First-principles data

AlFe6Ge [#187], neutral missing Fe atom (site 2 of 2), 24-site supercell, all Δμ = 0 relative to the elemental phases by DFT-PBEsol -> formation energy 1.5 eV
Fe8ReCo7 [#227], pair in the far arrangement by r²SCAN+rVV10 (remark: doubtful: it includes the strain energy of another functional's geometry) -> interaction energy of the pair (negative for attraction) 0.189 eV
Zr4S5SeTe2 [Pm], N substituting for S (site 5 of 5), 1 in 15 by rVV10 -> substitution energy 0.8 eV
L12 Rh3Ti, Bi-for-Ti substitution, 11.1% Bi doping by optPBE-vdW -> density of states within about 0.4 eV of the Fermi level 0.882 states/eV per atom